Computed values

When electrons in the conduction band of LuTe$_3$ (lutetium tritelluride) in Cmcm is calculated with r2SCAN + spin-orbit coupling (remark: The undoped crystal's own electrons and holes change the coefficient by 10 μV/K or more up to 10²¹ per cm³ at 300 K, up to 10²¹ at 600 K and up to 10²¹ at 900 K, and the second set's often at heavier doping and lower temperature too. Those values hang on the overlap, and on giving electrons and holes the same relaxation time. r2SCAN can close a real gap), the Seebeck coefficient at 900 K and a carrier concentration of 1e+18 cm⁻³ is -10 μV/K, the Seebeck coefficient at 900 K and a carrier concentration of 1e+19 cm⁻³ is -10 μV/K, the Seebeck coefficient at 900 K and a carrier concentration of 1e+20 cm⁻³ is -10 μV/K and the Seebeck coefficient at 900 K and a carrier concentration of 1e+21 cm⁻³ is -7 μV/K.
We ran HSE06 + spin-orbit coupling on electrons in the conduction band of GeIn$_7$IrO$_8$ in F-43m and found that its Seebeck coefficient at 900 K and a carrier concentration of 1e+18 cm⁻³ is -409 μV/K, its Seebeck coefficient at 900 K and a carrier concentration of 1e+19 cm⁻³ is -220 μV/K and its Seebeck coefficient at 900 K and a carrier concentration of 1e+20 cm⁻³ is -79 μV/K.